When the abstraction reaction Ga(CH3)3 + F → Ga(CH2)(CH3)2 + HF in the gas phase is calculated with PBE0-D3(BJ)//ωB97X-D3(BJ), the enthalpy of reaction at 298 K is -145.5 kJ/mol. We ran PW6B95-D3(BJ)//ωB97X-D3(BJ) on the gas-phase oxidative addition IrCl3 + Si2H6 → Ir(SiH3)2Cl3 (remark: the same calculation in ωB97M-V missed its lab check on transition metals' reaction enthalpies; a species has a lower, rearranged form; strong spin-orbit coupling is left out) and found that its enthalpy of reaction at 298 K is -172.0 kJ/mol. We ran ωB97M-V//ωB97X-D3(BJ) on the gas-phase ligand exchange SiHF3 + BH3 → SiH2F2 + BH2F (remark: not checked against measurements) and found that its enthalpy of reaction at 298 K is 9.8 kJ/mol, its Gibbs free energy change for the reaction at 100 °C and 1 bar is 2.9 kJ/mol, its Gibbs free energy change for the reaction at 200 °C and 1 bar is 1.3 kJ/mol, its Gibbs free energy change for the reaction at 300 °C and 1 bar is -0.2 kJ/mol and its Gibbs free energy change for the reaction at 400 °C and 1 bar is -1.7 kJ/mol. We ran PBE0-D3(BJ)//ωB97X-D3(BJ) on the gas-phase ligand exchange via proton transfer Ti(CH3)Cl3 + CH3CH(CH3)OH → Ti(CH3CH(CH3)O)Cl3 + CH4 (remark: the same calculation in ωB97M-V missed its lab check on transition metals' reaction enthalpies) and found that its enthalpy of reaction at 298 K is -180.4 kJ/mol. When the gas-phase reaction Nb(N(CH3)2)5 + H2O2 → Nb(N(CH3)2)4(OOH) + HN(CH3)2 is calculated with r2SCAN-D4//ωB97X-D3(BJ) (remark: the same calculation in ωB97M-V missed its lab check on transition metals' reaction enthalpies), the enthalpy of reaction at 298 K is -82.7 kJ/mol. We ran CCSD(T)//ωB97X-D3(BJ) on the gas-phase abstraction SiCl(CH3)3 + SiCl3 → Si(CH3)3 + SiCl4 and found that its enthalpy of reaction at 298 K is 34.3 kJ/mol. We ran CCSD(T)//ωB97X-D3(BJ) on the gas-phase ligand exchange Ti(N(CH3)2)2Cl2 + Si2H6 → TiH(N(CH3)2)2Cl + SiH3SiH2Cl (remark: not checked against measurements) and found that its enthalpy of reaction at 298 K is 113.0 kJ/mol. We ran r2SCAN-D4//ωB97X-D3(BJ) on the gas-phase abstraction Rh(EtCp)(chd) + H → Rh(cyclo[CH2CHCHCHCHCH])(EtCp) + H2 (chd: 1,3-cyclohexadiene) (remark: the same calculation in ωB97M-V missed its lab check on transition metals' reaction enthalpies) and found that its enthalpy of reaction at 298 K is -96.6 kJ/mol. When the reaction of gaseous Al(C2H5)2(CH3) with Al(CH3)3 to give two molecules of Al(C2H5)(CH3)2 is calculated with r2SCAN-D4//ωB97X-D3(BJ) (remark: not checked against measurements), the enthalpy of reaction at 298 K is -0.4 kJ/mol. We ran PW6B95-D3(BJ)//ωB97X-D3(BJ) on the gas-phase protolysis RhH(PF3)4 + HCl → RhCl(PF3)4 + H2 (remark: the same calculation in ωB97M-V missed its lab check on transition metals' reaction enthalpies) and found that its enthalpy of reaction at 298 K is 4.4 kJ/mol. We ran PW6B95-D3(BJ)//ωB97X-D3(BJ) on the gas-phase abstraction Cu(P(CH3)3)(acac) + NH2 → Cu(P(CH2)(CH3)2)(acac) + NH3 (acac: acetylacetonate) (remark: the same calculation in ωB97M-V missed its lab check on transition metals' reaction enthalpies) and found that its enthalpy of reaction at 298 K is -41.0 kJ/mol. When the gas-phase reaction CH3C(CH3)NCHCH2 → CH3C(CH3)NH + C2H2 is calculated with RPBE//PBE0-D3(BJ) (remark: not checked against measurements), the reaction enthalpy at 298 K is 135.5 kJ/mol. We ran PW6B95-D3(BJ)//ωB97X-D3(BJ) on the homogeneous gas-phase step Sc(N(CH3)2)3 + CH3 ⟶ CH4 + Sc(CH3NCH2)(N(CH3)2)2 (remark: the same calculation in ωB97M-V missed its lab check on transition metals' reaction enthalpies) and found that its enthalpy of reaction at 298 K is -108.0 kJ/mol. We ran PW6B95-D3(BJ)//ωB97X-D3(BJ) on the gas-phase protolysis SiH(N(CH3)2)3 + N2H4 → Si(N(CH3)2)3(NHNH2) + H2 and found that its enthalpy of reaction at 298 K is -60.1 kJ/mol. When the gas-phase formation of Si(CH3)3(SCH3) and CH4 from Si(CH3)4 and CH3SH by protonolysis is calculated with r2SCAN-D4//ωB97X-D3(BJ), the enthalpy of reaction at 298 K is -67.8 kJ/mol. When the gas-phase ligand exchange TaH3Cp2 + AlCl3 → TaH3CpCl + AlCpCl2 is calculated with r2SCAN-D4//ωB97X-D3(BJ) (remark: not checked against measurements), the enthalpy of reaction at 298 K is 109.9 kJ/mol. We ran PBE0-D3(BJ)//ωB97X-D3(BJ) on ZnCl2 + SiH(CH3)3 → ZnHCl + SiCl(CH3)3 (gas-phase ligand exchange) (remark: not checked against measurements) and found that its enthalpy of reaction at 298 K is -4.2 kJ/mol. We ran r2SCAN-D4//ωB97X-D3(BJ) on the gas-phase protolysis Co(EtCp)2 + CH3OH → Co(CH3O)(EtCp) + EtCpH (EtCpH: 1-ethylcyclopentadiene) (remark: the same calculation in ωB97M-V missed its lab check on transition metals' reaction enthalpies) and found that its enthalpy of reaction at 298 K is 130.4 kJ/mol. We ran PBE0-D3(BJ)//ωB97X-D3(BJ) on the oxidative addition of CH3CH2I at the Rh centre of Rh(Me-amd)(CO) in the gas phase to yield Rh(Me-amd)(C2H5)I(CO) (Me-amd: N,N'-dimethylacetamidinate) (remark: the same calculation in ωB97M-V missed its lab check on transition metals' reaction enthalpies) and found that its enthalpy of reaction at 298 K is -179.7 kJ/mol.